DFT results

In₃Ga₅Se₆S₂ [P3m1, #156] by rev-vdW-DF2 → volume 26.0 Å³ per atom